Computed values

formula, system, functional, remark, result
intermediate in the aqueous cleavage of the B-O bond of [B(OH)F2-OSiH3]⁻ (a cluster model of borosilicate glass) by H3PO4, "3 further explicit waters, etchant at 1 mol/L, dissociative path; at this point: with the bond broken and nothing in its place", ωB97M-V/SMD//B3LYP-D4, -, WBI(B–O_leaving) 0.08; IAO-derived charge of the boron center 1.10 e; IAO charge on the leaving O -0.88 e
polar Pca2₁ Hf0.5Zr0.5O2 containing Sb on 18.8% of cation sites together with compensating O-site vacancies on 4.69% of O sites, "stress-free, one quasi-random Hf13Zr13Sb6O61 cell, uniform polarization reversal through the tetragonal structure", HSE06 on r2SCAN+rVV10 geometries, not checked against measurements; the tetragonal structure is distorted; the reversed state isn't stable, barrier to reach the tetragonal phase 45.5 meV per formula unit